| formula | case | theory | remark | smallest-magnitude principal value of the ²⁹Si hyperfine tensor [MHz] | middle principal silicon-29 HFC value by magnitude [MHz] | silicon-29 hyperfine interaction along the principal axis of strongest coupling [MHz] |
|---|---|---|---|---|---|---|
| diamond cubic silicon | As–C complex (As_Si–C_i), charge 0, spin 1/2, about Cs symmetry, nucleus: Si with 4 Si at 2.35 to 2.36 Å, 3.32 Å from the atom with the most spin, mean of 2 alike | HSE06 | sensitive to the k-mesh; the isotropic part lacks core polarization | -28.2 | -28.9 | -41.2 |